- tetragonal GeO2(100) on top of Te2SO7(010): r²SCAN+rVV10 with HSE06 band edges valence band offset of the film with respect to the substrate 0.95 eV, conduction band offset of the film with respect to the substrate -0.13 eV
- interface between HfSi2 and GaAs(001): r2SCAN interfacial energy per unit area (γ_int) 0.09 J m⁻²